Simulation summary

Formula	Space group	Functional	Energy of formation [eV per atom]
Fe₃PtN	Pm-3m, no. 221	r²SCAN	-0.22